At the r2SCAN level, Ti-substituted Pbca Hf0.5Zr0.5O2 (antipolar orthorhombic), Ti/(all cations) = 12.5% (in-plane lattice fixed to the polar phase's (111) plane at -2% biaxial strain, most stable orientation of this phase, one Hf14Zr14Ti4O64 special quasirandom structure) (remark: not checked against measurements) shows a relative energy (polar Pca2_1 film = 0) of -14.5 meV per formula unit.
At the r²SCAN+rVV10 level, Mn_6 on bare Si(100)-p(2×2) featuring buckled surface dimers, no passivation (lowest-energy structure found, unreacted with the surface) (remark: this method missed its lab check; an atom lies within the surface; may include a change of the surface itself; the intact adatom is only metastable; the flat form isn't level) shows a reaction energy for cluster(N) → cluster(N−1) + isolated adatom, all adsorbed of 0.40 eV.
According to harmonic transition-state theory on optB88-vdW//rev-vdW-DF2, Langmuir–Hinshelwood reaction of Pt(acac)* with O* to Pt* + CH3C(O)2CHC(CH3)O* on the Pt(111) facet (acac: acetylacetonate) (remark: the same calculation in rev-vdW-DF2 missed its lab check on barriers; the path may rise further; the barrier may be too low, as DFT didn't follow the whole path; only an estimate, as no saddle converged) has a common logarithm of the rate constant of the forward reaction in s⁻¹ per site, at 200 °C and unit coverages of -7.3, a common logarithm of the rate constant of the forward reaction in s⁻¹ per site, at 300 °C and unit coverages of -4.1, a common logarithm of the rate constant of the forward reaction in s⁻¹ per site, at 400 °C and unit coverages of -1.8 and a log10 of the reverse reaction rate per site in s⁻¹ at unit coverages and 300 °C of 5.5.
At the r²SCAN on HSE06 geometries level, Mn_Zr in monoclinic zirconia (charge +1, spin 2, about C1 symmetry, nucleus: Zr with 7 O at 2.04 to 2.28 Å, 3.14 Å from the atom with the most spin) (remark: not checked against measurements) shows a ⁹¹Zr quadrupole coupling constant CQ of -21.5 MHz.
According to HSE06 on r²SCAN+rVV10 geometries, w-ZnS:Cd with Cd at 4.17% of cation sites (zero external stress, single Zn46Cd2S48 SQS cell, lowest-lying free (unconstrained) switching path found, 48-f.u. cell) (remark: not checked against measurements) has an activation barrier for ferroelectric switching of 71.2 meV per formula unit.
At the r²SCAN on HSE06 geometries level, an Al_Ti-F_O pair in rutile (titanium dioxide) (charge -1, spin 1/2, about C1 symmetry, nucleus: O with 3 Ti at 1.88 to 2.04 Å, 2.04 Å from the atom with the most spin, mean of 2 alike) shows a nuclear quadrupole coupling constant of ¹⁷O of 1.23 MHz and a Voronoi spin population of the atom of 0.009 electrons.
At the BEEF-vdW on rev-vdW-DF2 geometries level, an ordered monolayer of the alcohol C8H18O (R-OH → RO* + ½ H2, R = octyl) on clean silver (111) surface (4.63 molecules/nm², 1 per cell) (remark: not checked against measurements) shows a ΔE_rxn per molecule (vs uncoated surface + gas, negative if favourable) of -0.01 eV and a work function of the surface without the monolayer of 4.64 eV.
At the r2SCAN level, a Si_Hf-V_O pair in HZO (HfZrO4) in Pc (O position, neighbour shell 2 Hf + 1 Zr averaging 2.11 Å, spin moment 0 μB at q = 0, 1 μB at q = -1, metastable at q = 0) (remark: the host also self-traps holes; such energies were too low in their lab check) shows a vertical emission energy for radiative hole capture at charge state -1 of 2.79 eV.
According to r2SCAN, hexagonal zinc oxide (ZnO) in P63mc (hexagonal wurtzite, tensile loading parallel to [10-11], cell otherwise free to deform) has a ΔV/V0 at 15% tensile strain of 2.6 %, a ΔV/V0 at 17.5% tensile strain of 2.7 %, a ΔV/V0 at 18.8% tensile strain of 2.4 %, a ΔV/V0 at 20% tensile strain of 2.1 % and a ΔV/V0 at 20.6% tensile strain of 1.7 %.
According to TASK, a C vacancy with added 2 H near the interface of SiO2 on the polar faces of 4H-SiC (3.8 Å deep in 4H-SiC, interface 1, Si-face (0001) 4H-SiC/SiO2) (remark: one site in one model; a metastable level in HSE06; the same calculation in HSE06 missed its lab check) has a position of the 0/-1 charge transition level relative to the valence-band maximum of 4H-SiC of 2.81 eV and a position of the -1/-2 charge transition level relative to the valence-band maximum of 4H-SiC of 2.61 eV.
At the TASK on r²SCAN geometries level, Si-substituted AlAs (F-43m, 1.56% Si occupancy on the Al site, 3.4×10²⁰ cm⁻³) (periodic charge-neutral doping, pristine r2SCAN lattice constants, SOC not included) (remark: not checked against measurements) shows an EF relative to the CB edge (undoped host, equal number of excess electrons, jellium countercharge) of 0.233 eV.
According to PBEsol on r²SCAN geometries, one impact of a neutral 25 eV Ar atom on Cl/W(110) with 7.1 Cl per nm² added to the bare surface (incident along the normal, aimed at a point 0.1 Å from the highest atom, which is Cl, on a line that passes 0.08 Å from Cl 1.9 Å above the top and 1.30 Å from W 0.1 Å below the top, slab at 0 K, at the moment of the greatest force on the projectile) (remark: not checked against measurements; one trajectory, not a mean) has a potential energy referenced to the undisturbed surface and a distant projectile of 11.70 eV.
At the HSE06 level, Si_Y in C-type yttrium oxide (charge 0, spin 1/2, on the Y site with 6 O at a mean 2.28 Å, about C1 symmetry, nucleus: O with 4 Y at 2.21 to 2.31 Å, 2.31 Å from the atom with the most spin) (remark: this charge is never the stable one) shows an isotropic hyperfine interaction with the oxygen-17 nucleus of -10.8 MHz, a ¹⁷O anisotropic hfi parameter (A∥ − a)/2 of -1.80 MHz, a nuclear quadrupole coupling constant of ¹⁷O of -0.89 MHz, an asymmetry parameter of the electric-field-gradient (EFG) tensor of 0.54, a Voronoi spin population of the atom of 0.040 electrons and a site-projected net spin of s character (PAW sphere) of 0.001 electrons.
At the TASK on r²SCAN geometries level, Zn2SnO4 (P4122) with Hf on 6.25% of the Zn sites (1.5×10²¹ cm⁻³) (periodic array of neutral dopants, site beside 6 O, at the undoped r2SCAN lattice, site symmetry 2, no spin-orbit coupling) (remark: not checked against measurements; another form is close in energy, and other methods may prefer it) shows a center of the conduction-band Hf d level relative to the valence band edge of 6.25 eV, an energy above the valence band edge of the bottom of the conduction-band Hf d level of 5.43 eV, a top of the Hf-derived d level resonant in the conduction band, referenced to Ev of 6.83 eV, a fractional occupation of the Hf d level in the conduction band of 0.0 % and a dopant (Hf) contribution to the Hf d level within the conduction band (CB) of 37 %.
According to HSE06, W substituting for Si near the interface between Si4O5N2 and Si(001) (1.4 Å from interface 2 in a-Si4O5N2, coordinated by 1 N and 3 O) (remark: one site in one model; includes a wider rearrangement of the stack; its rebonding leaves an atom further out short of a bond; this method missed its lab check; includes rebonding) has a mass-weighted distortion ΔQ (0/-1) of 9.5 amu^½ Å.
At the DD-r²SCAN level, Zn on Al's site next to a vacancy of N in wurtzite AlN in P63mc (net spin 0 μB at charge 0 and 1 μB at charge -1) shows a total mass-weighted distortion ΔQ (0/-1) of 1.89 amu^½ Å and a maximum ionic displacement between the 0 and -1 charge states of 0.15 Å.